Computed values

Measurements on Ge (Fd-3m) find a Knoop hardness of 780 kgf/mm² (diamond, 300 K), a longitudinal speed of sound of 5.18 km/s (293 K), a transverse speed of sound of 3.1 km/s (293 K) and a Debye temperature of 374 K (pure). PBE gives diamond-cubic germanium a Vickers hardness (empirical estimate) of 6.599 GPa, a longitudinal speed of sound in a polycrystal of 4.816 km/s, a transverse speed of sound in a polycrystal of 2.940 km/s and an elastic Debye temperature of 335.8 K.